Crystal	Space group	System	Method	Remark	Electron effective mass m* [m_0]
NaTlI₂	P4/mmm	-	r2SCAN+rVV10	-	0.44
AlGa₂As₃	Imm2	+1.5% biaxial strain parallel to (001)	PBEsol	-	0.05
GaInN₂	P6₃mc	at a pressure of 6 GPa	PBE	doubtful: the gap is so narrow that the bands may be inverted	0.07
Sn8SSe4Te3	Pm	-	rev-vdW-DF2	doubtful	0.17
In2GaAlAs4	Pmm2	-2.4% biaxial strain in the (100) plane	PBE	-	0.05
NbTaLiAgO₆	R3	-	mBJ	-	1.53
AlBiO₃	R3m	+1.5% [112̄0] uniaxial strain, lateral dimensions fixed	AM05	doubtful	0.32
Zn₃HgCdTe₅	Cm	+3% uniaxial deformation along [001]	PBEsol	-	0.05
Al₂PAs	P3m1	-4.5% biaxial strain parallel to (112̄0)	r2SCAN	-	0.34
GeSi₂N₄	Pm	-	GFN1-xTB (tight binding)	-	0.88
MnI₂	C2/m	+0.8% uniaxial deformation along [010]	LDA	doubtful	1.12
TaAlO₄	C2/m	-0.5% uniaxial deformation along [010]	PBE	doubtful	1.30